First-principles data

* SeO<sub>2</sub> (#64): r2SCAN+rVV10 energy of formation -0.70 eV/atom; vs experiment: SeO2 (P42/mbc): formation enthalpy = -56.4 kcal/mol, or -0.815 eV/atom (298 K)
* intermetallic RuInSn<sub>2</sub> (#139), NSP calculation: r2SCAN energy of formation -0.07 eV/atom
* Cu3InO6 (Cmmm): r2SCAN+U density 6.40 g/cm³, energy above competing phases 112 meV/atom
* cubic GaN: r2SCAN density 6.11 g/cm³, cohesive energy 4.46 eV/atom; vs experiment: density = 6.095 g/cm³ (zincblende); GaN (wurtzite, P63mc): cohesive energy = 4.48 eV per atom